Simulation summary

Within r2SCAN on r2SCAN+rVV10 geometries, the adsorbed product of the step O-H* + SiH(NMe2)3 → O-SiH(NMe2)2* + HNMe2 on Ge(100)-2×1 surface saturated with H–Ge–Ge–OH dimers, all oriented the same way within a row (adsorption density 0.78 nm⁻²) (remark: the product may have lower forms) is found to have a ΔE_vac relative to the adsorbate-free surface of -0.39 eV.
Within r2SCAN molecular dynamics, the recoil ejection of F from the surface of fluorinated (-111) facet of m-HfO2 carrying 18.3 F per nm² (outermost F coordinated to 1 Hf of the surface, kicked straight out along the normal, lateral cell area 1.31 nm², 0 K) (remark: not checked against measurements) is found to have a residual outward E_k of escaped F (est., E_recoil = 7.656 eV) of 0.06 eV, a residual outward E_k of escaped F (est., E_recoil = 8.077 eV) of 0.49 eV and a residual outward E_k of escaped F (est., E_recoil = 10.31 eV) of 2.70 eV.
the product complex of the gas-phase ligand exchange Ru(acac)2(CO)2 + Al(CH3)3 → Ru(acac)(CH3)(CO)2 + Al(acac)(CH3)2 (singlet; acac: acetylacetonate) was studied in ωB97X-D3(BJ), where its ΔS with respect to the free reactants at 298 K and 1 bar equals -206.7 J/(mol K) and its sum of Hirshfeld charges on the atoms of the first reactant equals 0.13 e.
the transition state in the aqueous oxidation of the Si-H bond of Si(CH3)3-H (a cluster model of hydrogen-rich SiC or SiCO) by H2O2 (3 further explicit waters, etchant at 1 mol/L, one-step oxidation; at this point: Si-O forms, H-O forms, Si-H breaks, O-O breaks and 4 H transfers) was studied in B3LYP-D4/C-PCM, where its Si–H distance to the leaving group equals 1.611 angstrom, its magnitude of the imaginary frequency ν‡ equals 831 cm⁻¹, its length of the partially formed Si-O bond equals 2.923 angstrom and its angle of the bond being formed to the leaving-group bond equals 9 degrees.
Within harmonic transition-state theory on rev-vdW-DF2, the reaction Ru(Me-amd)2(CO)2* → Ru(Me-amd)(CO)2* + Me-amd* on Ru(10-15) precovered with 5.9 CO per nm² (1.69 nm² cell, Me-amd: N,N'-dimethylacetamidinate) (remark: this method missed its lab check on clean surfaces' barriers; may be too fast, as any rise to the separated fragments isn't counted) is found to have a log10 of the forward rate coefficient in s⁻¹ at 200 °C of 10.2, a log10 of the forward rate coefficient in s⁻¹ at 300 °C of 10.8 and a log10 of the forward rate coefficient in s⁻¹ at 400 °C of 11.1.
Within LAK on r2SCAN geometries, an O atom (bonded to 2 Ga and 1 Zn; 3.53 Å from the defect) at interstitial H (charge +1; as a hydroxyl; nearest metals Ga at 2.3 Å, Ga at 2.4 Å, Ga at 2.6 Å, Ga at 3.3 Å and Ga at 3.3 Å) in Ga-Zn-O in the amorphous phase (Ga:Zn at. ratio 2:1) (remark: such values missed their lab check; a learned potential made the glass) is found to have a C_Q (e²qQ/h) of ¹⁷O of 4.29 MHz.
Sn on Ga's site next to a vacancy of As in zinc-blende GaAs (F-43m) (charge 0, atom: Ga with 3 As at 2.48 to 2.70 Å and 1 Ga at 2.78 Å, 2.0 Å from the defect) was studied in r2SCAN ΔSCF (remark: such values missed their lab check, which had only other elements; one k-point can split like atoms by about 0.3 eV), where its Ga 2p BE shift vs. pristine crystal equals -0.25 eV, its Ga 2p BE shift due to initial-state effects, relative to the perfect lattice equals -0.10 eV and its ΔE_B(Ga 2p) due to final-state effects (vs. the pristine host) equals -0.15 eV.
Within RPBE ΔSCF on r2SCAN+rVV10 geometries, a surface N atom (bonded to 3 Ti, and to Ti of the adsorbate; 0.2 Å above the adsorbate-free surface's top heavy atom) beside the adsorbed product of the step N-Ti(C5H5)(NMe2)2* + NH3 → N-Ti(C5H5)(NH2)(NMe2)* + HNMe2 (earlier: TiCp(NMe2)3 binds at N-H and loses NMe2 as HNMe2) on TiN(111) with a complete NH monolayer at the would-be N positions (adsorption density 1.08 nm⁻²) (remark: its lab check passed, but had no case like this; an idealized termination; the product may have lower forms) is found to have a N 1s core-level binding energy (CLBE, Fermi-level reference, aligned to one measured peak) of 396.16 eV and an E_B(N 1s) − E_B(substrate N 1s) of -1.06 eV.